First-principles data

Calculations on monoclinic Sb2STe2 in C2/m with PBE+D3(BJ) yield a volume of 29.3 A^3/atom.